{"compound": "Hf3NiAl3Ge2", "space_group": "P-62m", "method": "r2SCAN", "wavelength (dip in reflectance) [nm]": 440, "reflectance (dip in reflectance) [%]": 47}
{"compound": "La2PS", "space_group": "R-3m, No. 166", "method": "r2SCAN+rVV10", "wavelength (dip in reflectance) [nm]": 740, "reflectance (dip in reflectance) [%]": 2}
{"compound": "Ca4LaZn5", "space_group": "P4/mmm", "method": "r2SCAN", "wavelength (dip in reflectance) [nm]": 620, "reflectance (dip in reflectance) [%]": 55}
{"compound": "HfIrMoNb", "space_group": "F-43m, No. 216", "method": "r2SCAN", "wavelength (dip in reflectance) [nm]": 600, "reflectance (dip in reflectance) [%]": 56}
{"compound": "Sr2Pd3In", "space_group": "P63/mmc", "method": "r2SCAN", "wavelength (dip in reflectance) [nm]": 530, "reflectance (dip in reflectance) [%]": 47}
{"compound": "Ba2BiPd4Sb3", "space_group": "P-4m2, No. 115", "method": "r2SCAN+rVV10", "wavelength (dip in reflectance) [nm]": 480, "reflectance (dip in reflectance) [%]": 22}
{"compound": "YZr4Rh5", "space_group": "P4/mmm", "method": "r2SCAN", "wavelength (dip in reflectance) [nm]": 480, "reflectance (dip in reflectance) [%]": 35}
{"compound": "CaCePt2As2", "space_group": "P-3m1", "method": "r2SCAN", "wavelength (dip in reflectance) [nm]": 440, "reflectance (dip in reflectance) [%]": 33}
{"compound": "Y4CuTe2Se", "space_group": "P2/m", "method": "r2SCAN+rVV10", "wavelength (dip in reflectance) [nm]": 530, "reflectance (dip in reflectance) [%]": 24}
{"compound": "LaRhSc2", "space_group": "P4/mmm, No. 123", "method": "r2SCAN", "wavelength (dip in reflectance) [nm]": 580, "reflectance (dip in reflectance) [%]": 60}
{"compound": "Au4SrZn2", "space_group": "I4/mmm, No. 139", "method": "r2SCAN", "wavelength (dip in reflectance) [nm]": 720, "reflectance (dip in reflectance) [%]": 63}
{"compound": "BiGe3Pd4Sr2", "space_group": "P-4m2, No. 115", "method": "r2SCAN", "wavelength (dip in reflectance) [nm]": 410, "reflectance (dip in reflectance) [%]": 28}
{"compound": "Sr3Cu4Sn4", "space_group": "I-43m", "method": "r2SCAN", "wavelength (dip in reflectance) [nm]": 410, "reflectance (dip in reflectance) [%]": 45}
{"compound": "Fe2MnV3", "space_group": "P4/mmm, No. 123", "method": "r2SCAN", "wavelength (dip in reflectance) [nm]": 600, "reflectance (dip in reflectance) [%]": 47}
{"compound": "AgIn2Mg", "space_group": "R-3m, No. 166", "method": "r2SCAN", "wavelength (dip in reflectance) [nm]": 520, "reflectance (dip in reflectance) [%]": 78}
{"compound": "AlCuIn", "space_group": "P4/nmm, No. 129", "method": "r2SCAN", "wavelength (dip in reflectance) [nm]": 650, "reflectance (dip in reflectance) [%]": 47}
{"compound": "CaMgTl2", "space_group": "Fm-3m, No. 225", "method": "r2SCAN", "wavelength (dip in reflectance) [nm]": 420, "reflectance (dip in reflectance) [%]": 39}
{"compound": "AgAl3Au4Y2", "space_group": "P-4m2, No. 115", "method": "r2SCAN", "wavelength (dip in reflectance) [nm]": 430, "reflectance (dip in reflectance) [%]": 35}
{"compound": "BaP2Pt2", "space_group": "P4/nmm, No. 129", "method": "r2SCAN", "wavelength (dip in reflectance) [nm]": 600, "reflectance (dip in reflectance) [%]": 43}
{"compound": "SrRhSn3", "space_group": "I4mm", "method": "r2SCAN", "wavelength (dip in reflectance) [nm]": 570, "reflectance (dip in reflectance) [%]": 49}
{"compound": "Pt6SnY", "space_group": "P4/mmm, No. 123", "method": "r2SCAN", "wavelength (dip in reflectance) [nm]": 550, "reflectance (dip in reflectance) [%]": 55}
{"compound": "ScRu3Ga4", "space_group": "Pmma", "method": "r2SCAN", "wavelength (dip in reflectance) [nm]": 400, "reflectance (dip in reflectance) [%]": 39}
{"compound": "Ag2PPd6", "space_group": "Fm-3m, No. 225", "method": "r2SCAN", "wavelength (dip in reflectance) [nm]": 500, "reflectance (dip in reflectance) [%]": 40}
{"compound": "Zn4Ga4Al", "space_group": "I4/mmm", "method": "r2SCAN", "wavelength (dip in reflectance) [nm]": 690, "reflectance (dip in reflectance) [%]": 85}